Simulation summary

r2SCAN gives a Ga atom (bonded to 4 O; 3.15 Å from the defect) at an O vacancy holding one H (charge -1; as H on metal; the missing O was bonded to 3 In; nearest metals In at 2.0 Å, In at 2.2 Å, In at 2.3 Å, Ga at 3.2 Å and Zn at 3.6 Å) in low-density a-InGaZnO4 (ρ = 4.75 g/cm³) (remark: such values missed their lab check; a learned potential made the glass; it may ionize in a larger cell; metals trap two of the electrons, and in HSE06 such forms are almost never as stable as charge +1) a gallium-71 quadrupolar coupling C_Q of -14.9 MHz and an EFG asymmetry parameter η of 0.83. LAK on r2SCAN geometries predicts that a Ga atom (with a share of the trapped electrons; neighbours O at 1.90, 1.93, 2.08 and 2.19 Å; nearest metal Ga at 2.42 Å; 1.79 Å from the defect) at an O vacancy (charge 0; the missing O was bonded to 3 Ga; nearest metals Ga at 1.3 Å, Ga at 1.8 Å, Ga at 1.9 Å, Ga at 3.2 Å and Ga at 3.4 Å) in amorphous Ga2O3 (remark: such values missed their lab check; a learned potential made the glass; includes a lasting rearrangement of the glass; the sign means little, as η is near 1) has a gallium-71 quadrupolar coupling C_Q of -16.3 MHz and an EFG asymmetry parameter η of 0.91.